## ZrO2 in #137, Rh(Zr) center
r²SCAN with HSE06 band edges results
remark: such peaks were too low in GaN
emission maximum assuming radiative electron capture by a center of charge 0: 2.10 eV